First-principles data

r²SCAN+rVV10 predicts that a surface Al atom (bonded to 6 Al, and to Cl of the adsorbate; 0.3 Å above the adsorbate-free surface's top heavy atom) beside the adsorbed product of the step MoOCl4 → MoOCl3* + Cl* on clean Al(111) (adsorbed at a surface density of 0.91 × 10¹⁴ per cm²) (remark: the product may have lower forms) has a shortest Al–Al bond of 2.79 Å, an Al-Al bond length (max) of 2.87 Å and an interatomic distance of the Al-Cl bond (substrate to adsorbate) of 2.19 Å.

B3LYP-D4/C-PCM gives the second intermediate in the aqueous cleavage of the Si-O bond of SiF3-OB(OH)2 (a cluster model of borosilicate glass) by water (3 further explicit waters, in pure water, associative path; at this point: adduct) an interatomic distance r(Si-O) for the bond to the departing group of 1.659 Å.

HSE gives a Ta_Hf center in ferroelectric orthorhombic HfO2 (remark: this method missed its lab check on levels) a zero-phonon line for hole capture in charge state 0 of 4.68 eV, a relaxation energy E_rel (hole capture, initial charge 0) of 0.91 eV, an average vibrational quantum for hole capture by a center of charge 0 of 78 meV, a lower limit on the Huang–Rhys factor for hole capture by a center of charge 0 of 11.7, a classical activation barrier to radiationless hole capture at a centre of charge 0 of 3.91 eV and a peak emission energy E_em for hole capture at charge 0 (if radiative) of 3.77 eV.

LC-ωPBE-D3(BJ)/SMD//B3LYP-D4 gives the Si–O bond-breaking reaction of the SiO2 model cluster Si(OSiH3)2F-OSiH3 with HF and H3PO4 in water (1 M pre-complexed etchant, +3 explicit H2O, associative route, alternative to the lowest route found) (remark: this method missed its lab check) a ΔG‡(25 °C, largest rise from reactants or any earlier minimum) of 62.5 kJ mol⁻¹.

harmonic transition-state theory on optB88-vdW//rev-vdW-DF2 predicts that the reaction Hf(N(CH3)2)2* + H* → Hf(N(CH3)2)* + HN(CH3)2* on Si-terminated HfSi(210) (axes b < c < a) (remark: the same calculation in rev-vdW-DF2 missed its lab check on barriers; no saddle was found on the path) has a log10 of the backward rate constant in site⁻¹ s⁻¹ at 300 °C and unit coverages of 8.6.

r²SCAN+rVV10//rev-vdW-DF2 predicts that O elimination from cyclo[C(CH2CH3)(O)CHCHCHCH]* to give (EtCp)* + O* on Ir(111) (remark: the same calculation in rev-vdW-DF2 missed its lab check) has a reaction barrier measured from the adsorbed reactant of 0.90 eV.

HSE06 on r²SCAN geometries predicts that a Ga atom (neighbours O at 1.80, 1.87 and 1.92 Å; nearest metal Ga at 2.95 Å; 1.87 Å from the defect) with the most spin in its sphere at an O vacancy (charge +1; the missing O was bonded to 1 In, 1 Ga and 1 Zn; nearest metals Zn at 1.7 Å, Ga at 1.9 Å, In at 2.6 Å, Ga at 3.0 Å and Ga at 3.0 Å) in amorphous In-Ga-Zn oxide (In:Ga:Zn = 1:3:2) (remark: a learned potential made the glass; this form is never the stable one in HSE06) has a N_s↑ − N_s↓ in the atom's PAW sphere of 0.092 electrons, a p-electron spin moment of the atom within its PAW sphere of 0.102 electrons and a d component of the site-projected spin magnetisation (PAW sphere) of 0.011 electrons.

rev-vdW-DF2 on r²SCAN+rVV10 geometries gives one Ne atom in a-SiCN:H with 21 at.% H (modeled as Si46N32C26H28) (at the minimum-energy site of one simulation cell, centre 2.54 Å from the closest atom of the guest-free glass, closest contact Ne···H = 2.55 Å) (remark: not checked against measurements; the glass is a bond-switching model) a gas insertion energy E_ins (w.r.t. the free gas, negative for binding) of -0.13 eV.

rev-vdW-DF2//r²SCAN+rVV10 predicts that the etch step *RuF + *F → RuF2(g) (the Ru is an adatom, and takes F from the terrace) on F-covered Ru(0001) (1.0 F atoms per nm² on the terrace) (surface area of 1.01 nm² per cell) (remark: not checked against measurements; the open-shell product is less sure) has a ΔE_r for forming the separated products of 4.57 eV and a ΔE_des of the gaseous product of 4.20 eV.

a mean-field microkinetic model on RPBE//rev-vdW-DF2 (worse than guessing on published processes) predicts that thermal ALD of Ni2Si on Ni-terminated δ-Ni2Si(100) (axes b < a < c) from Ni(dmap)2, then Si2H6 (doses: 10 Pa for 2 s then 100 Pa for 10 s, with 5 s purges, dmap: 1-dimethylamino-2-propoxide) (remark: this model missed its lab check; growth from the precursor alone may be false; the model has no sink for the precursor's carbon, so any that stays limits growth; saturation is unsure, as dense layers rebuild the surface; no growth of Ni2Si, with solid C favoured; that may be false, as this functional puts deposition too far uphill) has a net Ni gain per ALD cycle at a substrate temperature of 400 °C of 0.00 atoms/nm² and a net Si gain per ALD cycle at a substrate temperature of 400 °C of 0.0079 atoms/nm².

r²SCAN+rVV10 predicts that MoCl5 adsorbed on hydroxylated α-cristobalite SiO2(101) (4.9 single silanols/nm²) (A = 1.63 nm² per cell) (remark: not checked against measurements; includes a surface proton's move) has a molecular adsorption energy (negative if bound) of -1.05 eV.

DFT-LDA gives the polar Pca2₁ phase of ZrO2 with 12.5 cat.% Ce (coherently strained (001) film, +2% biaxial, disorder represented by one Zr28Ce4O64 quasirandom cell, single ferroelectric domain, 1-axis long, 3-axis parallel to the fluorite-referenced polarization) (remark: not checked against measurements) an effective piezoelectric coefficient d33,f of a clamped film along the film normal of -7.71 pm/V.

one-shot HSE06 on r²SCAN+rVV10 orbitals and geometries predicts that a free-standing (001) film of 6 cation layers cut from θ (C2/m) Al2O3 (indexed on a 11.8 × 2.9 × 5.6 Å cell, 2×1 cell, with 2 NH3 taken up on each face per 34 Å² cell) (remark: not checked against measurements; sensitive to the arrangement of H; the k-mesh can miss a band edge) has an E_ea relative to the bulk conduction-band edge (mean of both sides) of 0.40 eV.

scalar-relativistic PBE0 gives the S–Pb pair (neutral atoms, isolated) (lowest-energy state found, with respect to the isolated atoms) (remark: not checked against measurements; lacks spin-orbit coupling, which matters here) an interatomic potential energy U(r) at r = 1.6 Å of 8.747 eV, an interatomic potential energy U(r) at r = 1.8 Å of 0.184 eV, an interatomic potential energy U(r) at r = 2 Å of -3.412 eV and an interatomic potential energy U(r) at r = 2.2 Å of -4.541 eV.

optB88-vdW//rev-vdW-DF2 predicts that the reaction Ti(NH2)I* → Ti(NH)I* + H* on N/Ti-terminated TiN(100) (remark: this method puts whole depositions too far uphill) has a surface reaction energy ΔE, each adsorbate in its own cell of 0.57 eV.

HSE gives Sc-doped polar orthorhombic HfO2 (Pca2₁) with Sc on 18.8% of cation sites and charge-compensating vacancies on 4.69% of O sites (fully relaxed, single Hf26Sc6O61 SQS) (remark: not checked against measurements; the polar phase is strongly distorted; a more distorted form of the stress-free polar phase is lower) an ε_∞ (mean) of 4.31.